Simulation summary

Ac3Cu4Ge4 (space group #71) by r2SCAN -> formation energy -0.61 eV per atom
SrIrO3 (space group Pnma), no spin by r2SCAN -> formation energy -1.79 eV per atom
Na3C6(BH4) (space group P-3m1), no spin by r²SCAN+rVV10 -> formation energy -0.16 eV per atom
ScHfN2 (space group P4/mmm) by PBEsol -> formation energy -2.06 eV per atom
Sr3GeN3 (space group #148) by r2SCAN -> formation energy -0.80 eV per atom
Rh5Cu3Ga11 (space group R3m) by r2SCAN -> formation energy -0.46 eV per atom
Mg2AsBr (space group #166) by r2SCAN -> formation energy -1.03 eV per atom
KAg3O4 (space group #223) by r2SCAN -> formation energy -0.45 eV per atom
Rh3Al2Sn (space group #123) by r2SCAN -> formation energy -0.84 eV per atom
KLaBi2O5 (space group #62) by r2SCAN -> formation energy -2.01 eV per atom
MgZn2O3 (space group #36) by r²SCAN+rVV10 -> formation energy -2.08 eV per atom
ErPdAs (space group #216) by r2SCAN -> formation energy -1.23 eV per atom
Mg3Cu2 (space group #12) by LDA -> formation energy -0.05 eV per atom
Mg7NiMo16O32 (space group Cmm2) by r²SCAN+U -> formation energy -2.17 eV per atom
Ac2O3 (actinium(III) oxide) (space group #206) by r²SCAN+rVV10 -> formation energy -3.63 eV per atom
ZnGeO3 (space group C2/m) by r2SCAN -> formation energy -1.75 eV per atom
Ni7RhAs7Se8S (space group #1) by OFR2 -> formation energy -0.37 eV per atom
NaGa3O5 (space group #12) by r2SCAN -> formation energy -2.06 eV per atom
MnFe3Co4 (space group #166) by r2SCAN -> formation energy -0.23 eV per atom
mullite-type Bi2Ga4O9 by HSE06 -> formation energy -1.70 eV per atom
FeTa2O6 (iron(II) tantalate) (space group #136) by r2SCAN -> formation energy -2.74 eV per atom
MnAuS2 (space group #187) by r2SCAN -> formation energy -0.52 eV per atom
SnS2 (space group R-3m) by HSE06+D3 -> formation energy -0.52 eV per atom; vs measured: SnS2 (P-3m1): formation enthalpy -167 kJ/mol (298 K)
BaRhSi (space group #198) by r2SCAN -> formation energy -0.74 eV per atom
LiSm2Ni2 (space group #127) by PBEsol -> formation energy -0.22 eV per atom
Ta17C9N10 (space group #12) by r2SCAN -> formation energy -0.95 eV per atom
Ca3Ga3Ge2SbO14 (space group #150) by r2SCAN -> formation energy -2.35 eV per atom
Y4Th3RuGe2Si10 (space group #6) by r2SCAN -> formation energy -0.72 eV per atom
AuPaN2 (space group #166) by r2SCAN -> formation energy -1.15 eV per atom
Ir2Si3Te3 (space group #148) by r²SCAN+rVV10 -> formation energy -0.43 eV per atom
K2Sc6S9 (space group #162) by r2SCAN -> formation energy -2.09 eV per atom
Mg2CdSe3 (space group #164) by r2SCAN -> formation energy -1.18 eV per atom